{"compound": "Hf2TaS5Se", "space_group": "Cm", "system": "+3% biaxial strain in the (001) plane", "method": "DFT (r2SCAN)", "density of states within about 0.2 eV of the Fermi level [states/eV per atom]": 0.307}
{"compound": "Fe5Ni", "space_group": "No. 187", "method": "DFT (PBE)", "remark": "not the ground state; doubtful", "density of states within about 0.2 eV of the Fermi level [states/eV per atom]": 1.347, "spin polarisation near the Fermi level [%]": 13.03, "largest spin moment on one atom [μB]": 1.424, "Drude plasma energy (mean over directions) [eV]": 4.824, "Drude plasma energy (in the basal plane) [eV]": 5.395, "Drude plasma energy (along c) [eV]": 3.406}
{"compound": "TaC (tantalum carbide)", "space_group": "No. 194", "method": "DFT-LDA", "density of states within about 0.2 eV of the Fermi level [states/eV per atom]": 0.412, "mean Fermi velocity [10⁵ m/s]": 6.476}
{"compound": "CoAgGaSb", "space_group": "No. 31", "method": "DFT (PBEsol)", "density of states within about 0.2 eV of the Fermi level [states/eV per atom]": 0.576}
{"compound": "AuSbTe2", "space_group": "No. 160", "method": "WC", "density of states within about 0.2 eV of the Fermi level [states/eV per atom]": 0.602, "mean Fermi velocity [10⁵ m/s]": 8.108}
{"compound": "CaS3", "space_group": "Pmm2", "method": "DFT (PBEsol)", "remark": "doubtful", "density of states within about 0.2 eV of the Fermi level [states/eV per atom]": 0.158}
{"compound": "SbVSe4", "space_group": "P-6m2", "system": "+2% biaxial strain in the (11-20) plane", "method": "DFT-LDA", "density of states within about 0.2 eV of the Fermi level [states/eV per atom]": 0.435, "spin polarisation near the Fermi level [%]": -24.17, "largest spin moment on one atom [μB]": 1.175}
{"compound": "LaTi3Si4", "space_group": "Pm", "system": "-1.2% biaxial strain in the (010) plane", "method": "DFT (r2SCAN)", "density of states within about 0.2 eV of the Fermi level [states/eV per atom]": 0.550, "energy relative to the unstrained cell [meV/atom]": 3.447, "mean in-plane stress, positive in tension [GPa]": -2.356}